At the DFT-PBEsol level, TaCr3S8 (R-3m) (moments aligned ↑↑↓) shows an average DOS within approximately ±0.4 eV of the Fermi level of 0.616 states/eV per atom, a DOS spin polarization near EF of 19.29 %, a maximum spin magnetic moment on a single atom of 2.214 Bohr magnetons and an energy relative to the ferromagnetically initialized state of 37.85 meV per Cr atom. According to HSE03, Cu4In3Sn3Sb2 (R3m) (keeping the Au4In3Sn3Sb2 lattice) has an average DOS within approximately ±0.4 eV of the Fermi level of 0.413 states/eV per atom. At the BEEF-vdW level, Lu6As2Sb3Bi (C2/m) shows an average DOS within approximately ±0.4 eV of the Fermi level of 0.147 states/eV per atom. At the rev-vdW-DF2 level, GeSi4C2 (R3m) (+1.5% (0001) biaxial strain) shows an average DOS within approximately ±0.4 eV of the Fermi level of 0.153 states/eV per atom. According to DFT-r2SCAN, Cr3NiN (P-4m2) has an average DOS within approximately ±0.4 eV of the Fermi level of 1.153 states/eV per atom, a Voigt–Reuss–Hill shear modulus of 83.03 GPa, an E_VRH of 226.7 GPa, a C11 of 505.5 GPa, a C12 of 183.4 GPa and a C13 of 166.1 GPa. At the DFT-PBEsol level, Zr4VMo5Ir2 (Amm2) (shear strain of +3.6% between the [100] and [001] directions) shows an average DOS within approximately ±0.4 eV of the Fermi level of 0.823 states/eV per atom, an energy difference ΔE with respect to the unstrained lattice of 4.514 meV per atom and a τ_shear of 2.353 GPa. At the DFT-PBEsol level, FeCoAl2 (P4/mmm) (P4/mmm order with 33% unlike pairs) shows an average DOS within approximately ±0.4 eV of the Fermi level of 0.772 states/eV per atom, a DOS spin polarization near EF of -40.33 %, a maximum spin magnetic moment on a single atom of 0.596 Bohr magnetons, a magnetocrystalline anisotropy per atom (positive favours an easy axis over an easy plane) of 0.000 meV per atom, a magnetocrystalline anisotropy energy density (positive for an easy axis) of -0.001 MJ/m³ and a mL (most magnetic element) of 0.031 Bohr magnetons. At the DFT-PBEsol level, ordered MgPt2Al0.5Ga1.5 (C2) shows an average DOS within approximately ±0.4 eV of the Fermi level of 0.349 states/eV per atom and an energy difference ΔE with respect to the Fmm2 ordered configuration of -0.458 meV per atom. According to DFT-r2SCAN, MgTi2O4 (Fd-3m) (+2.4% uniaxial strain along [111], other dimensions held) has an average DOS within approximately ±0.4 eV of the Fermi level of 0.615 states/eV per atom, an energy difference ΔE with respect to the unstrained lattice of 4.944 meV per atom and a uniaxial stress (+ tensile, − compressive) of 6.542 GPa. According to PBEsol+SOC, PuCo2Si2 (Fmmm) (+1.5% uniaxial strain along [100]) has an average DOS within approximately ±0.4 eV of the Fermi level of 1.517 states/eV per atom, a maximum spin magnetic moment on a single atom of 4.395 Bohr magnetons and a largest magnitude of the atomic orbital moment μL of 2.425 Bohr magnetons. At the OFR2 level, TaSn3S8 (P-3m1) (-1.5% biaxial strain in the (0001) plane, other dimensions held) shows an average DOS within approximately ±0.4 eV of the Fermi level of 0.165 states/eV per atom. At the DFT-PBEsol level, CoPt3 (C2/m) (FM configuration) shows an average DOS within approximately ±0.4 eV of the Fermi level of 1.193 states/eV per atom, a DOS spin polarization near EF of -26.03 % and a maximum spin magnetic moment on a single atom of 1.946 Bohr magnetons. In the lab, CoPt3 (L1_2 ordered, Pm-3m) shows an ordered moment of 1.64 μB (for Co, bulk, chemically ordered, polarized neutron scattering). According to DFT-PBEsol, ordered Hf0.75Ti0.25TaSi (Amm2) (-2% (001) biaxial strain) has an average DOS within approximately ±0.4 eV of the Fermi level of 0.533 states/eV per atom, an energy difference ΔE with respect to the unstrained lattice of 16.31 meV per atom and a ⟨σ∥⟩ (tension positive) of -8.210 GPa. At the optB88-vdW level, Ta2Ni5Pd5 (Pmmm) (uniaxial strain ∥ [010]: -3%) shows an average DOS within approximately ±0.4 eV of the Fermi level of 0.760 states/eV per atom. At the DFT-PBEsol level, Cd7S5Se2 (C2/m) shows an average DOS within approximately ±0.4 eV of the Fermi level of 0.196 states/eV per atom. According to SOGGA11, TaTiVSnS8 (P2/m) has an average DOS within approximately ±0.4 eV of the Fermi level of 0.360 states/eV per atom, a DOS spin polarization near EF of 43.73 % and a maximum spin magnetic moment on a single atom of 1.364 Bohr magnetons. At the DFT-PBEsol level, Fe7Pd9 (I4/mmm) (+1% biaxial (110) strain at constant perpendicular cell length) (remark: not the ground state) shows an average DOS within approximately ±0.4 eV of the Fermi level of 1.534 states/eV per atom, a DOS spin polarization near EF of -12.96 %, a maximum spin magnetic moment on a single atom of 3.007 Bohr magnetons, an energy difference ΔE with respect to the unstrained lattice of 3.703 meV per atom and a ⟨σ∥⟩ (tension positive) of 4.128 GPa. At the DFT-r2SCAN level, MgCu2SiS2TeSe (Cc) shows an average DOS within approximately ±0.4 eV of the Fermi level of 0.380 states/eV per atom. According to DFT-PBEsol, La3Y3P2As4 (C2) (uniaxial strain ∥ [010]: +1.5%) has an average DOS within approximately ±0.4 eV of the Fermi level of 0.166 states/eV per atom, an energy difference ΔE with respect to the unstrained lattice of 1.805 meV per atom and a uniaxial stress (+ tensile, − compressive) of 1.528 GPa. At the MGGAC level, Au2SiTe3 (Cm) shows an average DOS within approximately ±0.4 eV of the Fermi level of 0.340 states/eV per atom. At the DFT-r2SCAN level, SrNiPdGaSi (Pma2) shows an average DOS within approximately ±0.4 eV of the Fermi level of 0.578 states/eV per atom. According to SG4, Al7P2As3Bi2 (R3m) has an average DOS within approximately ±0.4 eV of the Fermi level of 0.102 states/eV per atom. According to HSE12, Fe14AlGe (Cmmm) has an average DOS within approximately ±0.4 eV of the Fermi level of 0.279 states/eV per atom, a DOS spin polarization near EF of -35.65 % and a maximum spin magnetic moment on a single atom of 3.014 Bohr magnetons. At the DFT-PBEsol level, Y2V2O7 (Fd-3m) (under 3 GPa pressure) (remark: doubtful) shows an average DOS within approximately ±0.4 eV of the Fermi level of 0.476 states/eV per atom.